Computed values

## Zn diffusion along the coincidence interface of Cu(111) with Ta-terminated WC-type TaN(0001), surface cell ratio 4:3, misorientation 30°, ε1 = -0.6% and ε2 = -0.6% in TaN
r²SCAN results
remark: this method missed its lab check; an idealized interface; may depend on the cell's width
Em of the Zn–vacancy complex on Cu sites, ∥ [-101]: 0.57 eV
Em of the Zn–vacancy complex on Cu sites, ∥ [1-21]: 0.57 eV